Task: estimate the PBEsol result for CsCl-type iron monosilicide.
Answer: volume 10 Å³/atom